Calculated properties

r²SCAN gives an O atom (bonded to 3 Ga; 2.23 Å from the defect) at interstitial H (charge +1; as a hydroxyl; nearest metals Ga at 2.4 Å, Ga at 2.4 Å, Zn at 2.4 Å, Ga at 2.8 Å and Zn at 3.1 Å) in a-InGaZnO (In:Ga:Zn = 1:4:1) (remark: such values missed their lab check; a learned potential made the glass; the sign means little, as η is near 1) a ¹⁷O NMR quadrupolar coupling parameter C_Q of -3.81 MHz and an electric field gradient asymmetry parameter of 0.98. DD-PBE0 on HSE06 geometries gives the Ti-H pair (Ti_Al–H_i) in wurtzite AlN (space group P6_3mc) (charge -2, spin 1, about Cs symmetry) a total aluminum spin population of 0.16 electrons, a total hydrogen spin population of 0.10 electrons, a total nitrogen spin population of 0.23 electrons and a total titanium spin population of 1.50 electrons. r²SCAN predicts that a freestanding nanowire (growth direction [111], diameter 2.41 nm) of Al (space group Fm-3m) (199 atoms per repeat) (remark: not checked against measurements) has an E − E_bulk per atom at 0 K of 0.186 eV per atom and an excess energy per unit nominal surface area at 0 K of 1.14 J m⁻². transition-state theory on PBEsol with r2SCAN+rVV10's prefactor predicts that a single Ga adatom on H-terminated Si(111) (one H per surface Si atom) (remark: the same calculation in r2SCAN+rVV10 missed its lab check on barriers; only a scale, as the barrier is under 3 kT) has a per-path rate constant for hopping in the lowest-barrier direction at 250 °C of 1e+11 s⁻¹ and a per-path rate constant for hopping in the lowest-barrier direction at 400 °C of 1.9e+11 s⁻¹. r2SCAN molecular dynamics predicts that the recoil ejection of HfS from the surface of reconstruction of clean monoclinic HfO2(001) in which S was then put in place of O at 11.4 per nm² (kick along the outward normal to the group HfS as a whole with ligands that it shared with its neighbours, which has 2 Hf-O, 4 Hf-S and 2 S-Hf bonds to the surface and whose Hf lies 1.36 Å below the highest atom, 1.06 nm² cell at 0 K, one trajectory after a recoil of 19.54 eV) has a vertical displacement of HfS at 13.79 fs of 0.570 angstrom, a vertical displacement of HfS at 25.1 fs of 1.01 angstrom, a vertical displacement of HfS at 39.41 fs of 1.53 angstrom, a vertical displacement of HfS at 54.77 fs of 2.05 angstrom, a vertical displacement of HfS at 70.55 fs of 2.55 angstrom and a vertical displacement of HfS at 86.11 fs of 3.02 angstrom. DD-PBE0 on r2SCAN geometries predicts that an excess Co atom in BPSG with B:P:Si = 3:2:14 (charge 0, mean over cells) (remark: not checked against measurements; the glass is a bond-switching model) has a barrier for 10 Å migration out of its deepest site of 2.84 eV. r2SCAN ΔSCF on r2SCAN+rVV10 geometries predicts that an Al atom (in AlCl; bonded to Cl, and to 3 O of the surface) of the adsorbed product of the step O-H* + O-AlMeCl* → (O)2AlCl* + CH4 (earlier: AlMe2Cl monomer binds at O-H and loses Me as CH4) on hydroxyl-covered hexagonal La2O3(0001) bearing 10.0 OH groups per square nanometer (coverage 0.83 per nm²) (remark: not checked against measurements; one of several forms of this termination; the surface is metastable, as it has a lower form; the product may have lower forms) has a ΔE_IS(Al 2p3/2) vs. Al bonded to 2 C and Cl in gaseous AlMe2Cl of -2.50 eV. rev-vdW-DF2 predicts that an ordered monolayer of the phosphonic acid C12H11O3P (R-PO(OH)2 → RPO3H* + ½ H2, R = biphenyl-4-yl) on clean tantalum (110) surface (5.21 molecules per nm², 2 per cell) (remark: this kind of calculation missed its lab check; such tilts were far too large; a proton has passed between the heads, so the equation gives their average form) has an average tail tilt angle from the surface normal of 5.5 deg. r2SCAN+rVV10 predicts that the ligand transfer F* + TiCl4 → Cl* + TiFCl3, which hands Cl to a top Zr atom (originally bonded to 5 F and 3 O; already with 2 Cl in place of as many F) on fluorinated monoclinic ZrO2(-111), with 18.0 F per nm² (1.33 nm² cell) (remark: other bonds change too; the ligand ends on another atom; the starting surface has a lower form; the surface is metastable, as it has a lower form) has a ΔE_ZPE for the reaction, from isolated reactants to isolated products of 0.00 eV. DD-RSH-CAM predicts that a substitutional Li impurity at the Y site in Y3Al5O12 garnet has an E_ZPL (electron capture, initial charge -1) of 5.05 eV, a Franck-Condon shift d_FC for capture of an electron by a center of charge -1 of 1.56 eV, an average phonon energy ⟨ħω⟩ for electron trapping at a defect of charge -1 of 69 meV, a lower-bound Huang-Rhys factor for capture of an electron by the defect with charge -1 of 22.6, a classical NMP barrier (e⁻ capture, initial charge state -1) of 1.95 eV and a peak photon energy emitted if electron capture by the -1 charge state is radiative of 3.49 eV. HSE predicts that the C-Ga pair (C_Al–Ga_Al) in alpha-Al2O3 (charge +3, spin 1, about C1 symmetry, nucleus: O with 4 Al at 1.87 to 2.07 Å, 2.44 Å from the atom with the most spin) has a ¹⁷O isotropic hyperfine coupling constant of -11.5 MHz, an anisotropic part b of the ¹⁷O hyperfine interaction (A∥ = a_iso + 2b) of -14.1 MHz, a spin density integrated over the atom's Voronoi cell of 0.161 electrons, a s-orbital spin population in the atom's PAW sphere of 0.004 electrons and a p contribution to the site's PAW-sphere spin magnetisation of 0.143 electrons. PBEsol ΔSCF on r2SCAN+rVV10 geometries predicts that a C atom (bonded to 3 H and N; one of 4 alike) of intact adsorbed SiMe2(NMe2)2 on bare β-Si3N4(0001) (coverage 0.67 per nm²) (remark: not checked against measurements; the surface is metastable, as it has a lower form; at best metastable, as a reacted form is lower) has a C 1s core-level binding energy minus that of C bonded to 3 H and one N in SiMe2(NMe2)2(g) of 0.16 eV. LDA gives Sr-Ge codoped zincblende AlN with 25% and 25% of the cations replaced, respectively (stress-free, one quasi-random Al24Sr12Ge12N48 cell) (remark: not checked against measurements) an a of 4.626 angstrom. optB88-vdW//rev-vdW-DF2 gives SiH2Cl adsorbed on Si-terminated MnP-type RhSi(011) (axes b < a < c) precovered with 12.6 Si per nm² (1.58 nm² cell) (remark: the same calculation in rev-vdW-DF2 missed its lab check on clean surfaces; the search may have missed a lower arrangement of the layer) a reaction energy to form it from the gases SiH4, HCl and H2 of -1.59 eV. r²SCAN predicts that a substitutional Sb impurity at the In site in zinc-blende InP (net spin 0 μB at charge +2 and 1 μB at charge +1) (remark: such barriers missed their lab check, and real ones can be far lower) has a nonradiative electron capture barrier in the Marcus approximation, charge state +2 before capture of 0.05 eV, a classical hole capture barrier at charge +1 from the configuration coordinate diagram of 0.10 eV and a ΔE_b for h⁺ capture (Marcus), initial charge state +1 of 0.09 eV. HSE06 on HSE06+D3(BJ) geometries gives an O atom (bonded to 3 Hf at 2.02 to 2.07 Å; 5.0 Å from the defect's centre; 4.8 Å into the amorphous HfO2 from the other interface) at an O vacancy (charge 0; 4.2 Å into the amorphous HfO2 from the interface) in a stack of a-HfO2 on monolayer WS2 (remark: one small model of the interface) an IAO atomic charge of oxygen in the electronic ground state of -0.74 e. r2SCAN+rVV10 gives the band of the S-H stretch of SH bonded to Hf (one mode per cell) at the reacting site after the step O-HfBr3* + H2S → O-HfBr2(SH)* + HBr (earlier: HfBr4 binds at O-H and loses Br as HBr) on Q³ α-cristobalite SiO2(101) surface (4.9 SiOH nm⁻²) (1.6 nm² cell) (remark: not checked against measurements; the product may have lower forms) an infrared intensity I_⊥ (per cell, field perpendicular to the surface plane) of 0.0 km/mol. LAK on r2SCAN geometries predicts that an O atom (bonded to 3 In and 1 Zn; 3.50 Å from the defect) at an O vacancy with one H 4.1 Å away (charge -1; as H on metal; the missing O was bonded to 2 In and 2 Zn; the metals nearest to the vacant site are Zn at 1.6 Å, In at 1.8 Å, In at 2.5 Å, In at 3.1 Å and Zn at 3.3 Å) in amorphous In-Zn oxide (In:Zn = 1:1) (remark: such values missed their lab check; a learned potential made the glass; metals trap two of the electrons, and in HSE06 such forms are almost never as stable as charge +1) has a ¹⁷O NMR quadrupolar coupling parameter C_Q of -1.66 MHz. optB88-vdW//rev-vdW-DF2 predicts that the reaction MoHCp(CO)3* → MoH(cyclo[CCHCHCHCH])(CO)3* + H* on Mo(110) precovered with 11.4 O per nm² (1.75 nm² cell) (remark: the same calculation in rev-vdW-DF2 missed its lab check on clean surfaces' barriers; the layer has a lower arrangement that the search missed; the barrier may be far too high, as the path may not begin at the reactant's lowest pose; it binds differently on the clean surface) has an E_TS(covered) − E_TS(clean), both relative to the gas phase of 3.02 eV. DD-r2SCAN predicts that vanadium (V, which isn't a vacancy) on Ga's site in beta-Ga2O3 (space group C2/m) (on the Ga site with 4 O neighbours at a mean 1.84 Å, net spin 0 μB at charge +2 and 1 μB at charge +1, in a metastable form at charge +1) (remark: the host also self-traps holes; such barriers missed their lab check, and real ones can be far lower) has a classical hole capture barrier at charge +1 from the configuration coordinate diagram of 0.20 eV and a ΔE_b for h⁺ capture (Marcus), initial charge state +1 of 0.17 eV. r²SCAN gives the recoil ejection of N from the surface of free monolayer of h-BN (kick along the outward normal to the N atom, which has 3 N-B bonds to the surface and is outermost, 4.06 nm² cell at 0 K) a mean length of its N-B bonds to the surface before the kick of 1.44 angstrom, a Bader charge on the kicked N atom before the kick of -2.22 e and an average QTAIM charge of the B atoms directly bonded to it before the impulse of 2.22 e. LAK on r2SCAN geometries predicts that a Ga atom (bonded to 4 O; 3.34 Å from the defect) at an O vacancy (charge 0; the missing O was bonded to 1 In and 2 Ga; nearest metals Ga at 1.3 Å, Ga at 1.4 Å, In at 2.6 Å, Ga at 3.3 Å and In at 3.7 Å) in amorphous In-Ga-O with In:Ga = 1:5 (remark: such values missed their lab check; a learned potential made the glass) has a ⁷¹Ga NMR quadrupolar coupling parameter C_Q of -17.2 MHz. transition-state theory with Eckart tunneling on PW6B95-D3(BJ)//ωB97X-D3(BJ) predicts that the gas-phase ligand exchange SiHCl2CH2CH3 + Zn(C2H5)2 → SiCl2(CH2CH3)2 + ZnH(C2H5) (remark: not checked against measurements) has a common logarithm of the high-pressure limiting rate coefficient in cm³ molecule⁻¹ s⁻¹ at 100 °C of -31.2, a common logarithm of the high-pressure limiting rate coefficient in cm³ molecule⁻¹ s⁻¹ at 200 °C of -28.1, a common logarithm of the high-pressure limiting rate coefficient in cm³ molecule⁻¹ s⁻¹ at 300 °C of -26.0 and a common logarithm of the high-pressure limiting rate coefficient in cm³ molecule⁻¹ s⁻¹ at 400 °C of -24.6. r2SCAN+rVV10 predicts that a single Re adatom on freestanding 1H-MoS2 monolayer with a vertical O_S + O_S substitutional pair (where it lands) has an electrons lost by Re according to Bader charge analysis of 0.79 e, a Hirshfeld magnetic moment of Re of 0.59 μB, a net magnetic moment (spin) of 1 μB, a minimum Re–O separation of 2.14 angstrom, a minimum Re–S separation of 2.20 angstrom and a minimum Re–Mo separation of 2.22 angstrom. r2SCAN+rVV10 gives the reaction SiMe3(NMe2) → SiMe3* + NMe2* (dissociative adsorption) on bare Ir(111) (1.02 nm² cell) (remark: this method missed its lab check on barriers; a structure isn't fully relaxed) a surface reaction barrier from the adsorbed reactant, E_act of 1.08 eV, a relative energy of the transition state (zero = separated reactants) of -0.34 eV, a reverse barrier from an intermediate of 1.30 eV and a maximum uphill energy along the reaction pathway, from any state to any later one of 1.08 eV. ωB97M-V with measured sublimation enthalpies gives the reaction Ru(CH2CHCHCH2)(PhEt)(g) + 13 O2(g) → Ru(s) + 12 CO2(g) + 6 H2(g) + 2 H2O(g) (PhEt: ethylbenzene) (remark: this method missed its lab check) a ΔH_rxn(298 K) of -55.04 eV. HSE06 on r2SCAN geometries predicts that a Ga atom (bonded to 5 O; 3.22 Å from the defect) at interstitial H (charge -1; as a hydroxyl; nearest metals Zn at 2.3 Å, Ga at 2.3 Å, Ga at 2.4 Å, Ga at 2.7 Å and Ga at 3.0 Å) in amorphous Ga-Zn-O with Ga:Zn = 5:1 (remark: such values missed their lab check; a learned potential made the glass; metals trap two of the electrons; includes a lasting rearrangement of the glass) has a ⁷¹Ga NMR quadrupolar coupling parameter C_Q of -15.2 MHz. r2SCAN+rVV10//rev-vdW-DF2 gives O transfer to the surface (WOCl4* → WCl4* + O*) on the Si-terminated (112) slab of tetragonal WSi2 with a preadsorbed W layer of 18.5 atoms nm⁻² (1.24 nm² cell) (remark: the same calculation in rev-vdW-DF2 missed its lab check on clean surfaces' barriers; the barrier may be far too high, as the path may not begin at the reactant's lowest pose; the saddle has no imaginary mode on a rigid slab; the layer is metastable; further bonds break past the saddle) a transition-state energy referenced to the vapor-phase reactant of -7.39 eV. transition-state theory on RPBE with r2SCAN+rVV10's prefactor gives a single Ag adatom on bare TiC(100) (remark: the same calculation in r2SCAN+rVV10 missed its lab check on barriers) a per-path rate constant for hopping in the lowest-barrier direction at 25 °C of 7.1e+07 s⁻¹, a per-path rate constant for hopping in the lowest-barrier direction at 100 °C of 4.1e+08 s⁻¹, a per-path rate constant for hopping in the lowest-barrier direction at 250 °C of 3.1e+09 s⁻¹ and a per-path rate constant for hopping in the lowest-barrier direction at 400 °C of 9.5e+09 s⁻¹. ωB97X-D3(BJ) gives the gas-phase addition W((CH3)3CN)2(N(CH3)2)2 + NH3 → W((CH3)3CNH)((CH3)3CN)(N(CH3)2)2(NH2) an entropy of activation at 298 K with respect to the free reactants (singlet channel, 1 bar standard state) of -184.6 J/(mol K) and a ΔZPE‡ (singlet, relative to separated reactants) of 1.4 kJ/mol. r²SCAN gives the (111) surface of BeTe (space group F-43m) (19.6 Å slab, with a stepped cut in a cell of 8.01 × 8.01 Å at 60°, on one of the slab's two faces, for the Be atom 2.08 Å below the outermost atom) (remark: may depend on the slab's thickness) a net Bader charge of 1.49 e and a d_min(Be-Be) of 2.081 angstrom. r2SCAN+rVV10 with HSE06 band edges predicts that Ba on Al's site in AlSb (space group F-43m) (remark: not converged with the cell's size; spin-orbit coupling matters here, and is left out; this method missed its lab check) has a (+/0) defect level above the top of the valence band of 0.45 eV and a (+/0) defect level below the bottom of the conduction band of 1.31 eV.